Simulation summary

HSE06 hybrid DFT predicts that Na6PS8V (space group P-4, no. 81) has a computed least direct gap of 2.60 eV, a density of 2.27 g/cm³ and an energy above competing phases of 19 meV/atom.
HSE06 hybrid DFT predicts that GeNa2S3 (space group Aea2, no. 41) has a computed least direct gap of 3.63 eV.
HSE06 hybrid DFT predicts that the potassium sodium nickel oxide KNaNi2O4 (space group C2/m, no. 12) has a computed least direct gap of 2.73 eV, a density of 4.71 g/cm³ and an energy above competing phases of 53 meV/atom.
r2SCANh gives the beryllium titanium oxide Be2Ti3O8 (space group C2/m, no. 12) a computed least direct gap of 2.89 eV, a density of 3.96 g/cm³ and an energy above competing phases of 184 meV/atom.
r2SCAN+U gives the copper tantalum oxide Cu2Ta4O11 (space group P2/c, no. 13) a computed least direct gap of 2.12 eV.
HSE06 hybrid DFT gives the lutetium gold bismuth antimonide Lu3Au3Bi2Sb2 (space group I213, no. 199) a computed least direct gap of 0.88 eV.
HSE06 hybrid DFT gives the scandium tantalum oxide ScTa3O6 (space group P6322, no. 182) a computed least direct gap of 2.06 eV, a computed band gap with spin-orbit coupling of 1.89 eV and a density of 9.64 g/cm³.
r2SCAN meta-GGA gives the lanthanum aluminum nitride LaAlN2 (space group Pna21, no. 33) a computed least direct gap of 2.36 eV.
HSE06+D3 predicts that the osmium silicide OsSi (space group F-43m, no. 216) has a computed least direct gap of 0.34 eV, a computed band gap with spin-orbit coupling of 0.00 eV, a density of 10.00 g/cm³ and an energy above competing phases of 1366 meV/atom. Experiment gives OsSi (P213) a band gap of 0.34 eV (direct) and a density of 13.704 g/cm³ (X-ray). Experiment gives OsSi (cubic FeSi type, P213) a band gap of 0.34 eV (300 K).
HSE06 hybrid DFT gives F3NO (space group P63mc, no. 186) a computed least direct gap of 7.65 eV.
HSE06 hybrid DFT gives Br2Ca2O (space group P21/c, no. 14) a computed least direct gap of 5.44 eV.
HSE06+D3 gives CF7N (space group R3m, no. 160) a computed least direct gap of 9.31 eV, a density of 1.73 g/cm³ and an energy above competing phases of 4 meV/atom.
r2SCAN meta-GGA predicts that TiSnF6 (space group P1) has a computed least direct gap of 3.53 eV.
r2SCAN+U predicts that the barium molybdenum oxide BaMo2O4 (space group Pnma, no. 62) has a computed least direct gap of 3.11 eV.
PBE0 predicts that the lutetium hafnium oxide Lu2HfO5 (space group Cmcm, no. 63) has a computed least direct gap of 6.58 eV, a density of 8.47 g/cm³ and an energy above competing phases of 22 meV/atom.
HSE06 hybrid DFT predicts that Hf3O8Rb2 (space group C2/m, no. 12) has a computed least direct gap of 3.18 eV and a density of 6.05 g/cm³.